First-principles data

- an O vacancy with added NH near the interface of monoclinic HfO2(001) on amorphous SiO2, 0.7 Å into the monoclinic HfO2 from interface 1: TASK (remark: one site in one model; the passivant doesn't stay bonded at the defect; the same calculation in HSE06 missed its lab check) transition level above valence band of monoclinic HfO2 (+3/+2) 1.00 eV, transition level above valence band of monoclinic HfO2 (0/-2) 4.61 eV